Ge<sub>2</sub>SiN<sub>4</sub> (I4<sub>1</sub>/amd), Ga replacing Ge, 1 out of 8
functional: HSE06
computed E<sub>gap</sub> (HOMO-LUMO): 0.000 eV
largest local magnetic moment (spin contribution): 0.123 μ_B